First-principles data

Al<sub>5</sub>GaAs<sub>3</sub>I<sub>3</sub> (No. 8); PBEsol+D3(BJ) (remark: doubtful: it includes the strain energy of another functional's geometry); ΔE<sub>mix</sub> vs. Cm Ga<sub>2</sub>AsI and Cm Al<sub>2</sub>AsI: -3.247 meV atom⁻¹
Al<sub>4</sub>Ga<sub>2</sub>As<sub>3</sub>I<sub>3</sub> (No. 8); DFT (LDA) (remark: doubtful: it includes the strain energy of another functional's geometry); ΔE<sub>mix</sub> vs. Cm Ga<sub>2</sub>AsI and Cm Al<sub>2</sub>AsI: 3.725 meV atom⁻¹